Calculated properties

- Σ39 (752)[-111] symmetric tilt grain boundary in bcc Nb: r²SCAN shortest Nb-Nb distance 2.52 Å